{"compound": "trigonal AgAlS2", "space_group": "P3m1", "expt.": "AgAlS2 (chalcopyrite, I-42d): density 3.94 g/cm³", "method": "DFT-r2SCAN", "density [g/cm³]": 4.51, "energy above competing phases [meV/atom]": 75, "cohesive energy [eV/atom]": 3.93}
{"compound": "orthorhombic Cu2GeTeSe2", "space_group": "Imm2", "system": "(100) surface", "method": "r²SCAN+rVV10", "ionization potential [eV]": 5.1}
{"compound": "monoclinic Zn17W18TcN36", "space_group": "Cm", "method": "DFT-HSE06", "calculated band gap [eV]": 1.0}
{"compound": "triclinic ZrIr7N16", "space_group": "P1", "system": "(11-1) surface", "method": "DFT-r2SCAN", "surface energy [J/m²]": 1.4}